Calculations on Ba2SrTi3O9 (Cmmm) (under an applied pressure of 5 GPa) with PW91 yield an electron effective mass of 0.56 m_0.